HSEsol predicts that Ta on Ga's site in wurtzite GaN (space group P63mc) (in its lowest form at each charge) (remark: not checked against measurements) has a lowest principal value of the elastic dipole tensor for q = +1, E$_F$ = E$_{VBM}$ (positive = expansive) of 2.5 eV, a middle of the three eigenvalues of the elastic dipole P, charge state q = +1, Fermi level pinned at the VBM, P > 0 for expansion of 8.8 eV and a highest elastic dipole principal value for the defect with charge +1, Fermi level at the top of the valence band (expansion positive) of 11.8 eV.
HSE predicts that a Si dopant on a Hf site complexed with a F dopant on an O site in polar orthorhombic HfO$_2$ (space group Pca2$_1$, no. 29) (most stable configuration of each charge state) (remark: not checked against measurements) has a ΔE^f (q = +1, E$_F$ = E$_v$, hydrostatic, ΔV/V$_0$ = -1.5%) of 93 meV, a ΔE^f (q = +1, E$_F$ = E$_v$, hydrostatic, ΔV/V$_0$ = +1.5%) of -107 meV, a formation enthalpy change of the defect in charge state +1 with -2% equibiaxial strain in the (001) plane, Fermi energy at the valence-band edge of 153 meV, a formation enthalpy change of the defect in charge state +1 with +2% equibiaxial strain in the (001) plane, Fermi energy at the valence-band edge of -244 meV, a strain-induced shift in formation energy for charge state q = +1 with E$_F$ at the valence band maximum, uniaxial stress along [100], ε = -1% of 73 meV and a strain-induced shift in formation energy for charge state q = +1 with E$_F$ at the valence band maximum, uniaxial stress along [100], ε = +1% of -82 meV.